First-principles data

| crystal | symmetry | functional | remark | effective mass of electrons [mₑ] |
|---|---|---|---|---|
| Al6As5Sb | P-4m2 | PBEsol | doubtful | 0.26 |
| In5GaP4Sb2 | C222 | MS2 | doubtful: the gap is so narrow that the bands may be inverted | 0.04 |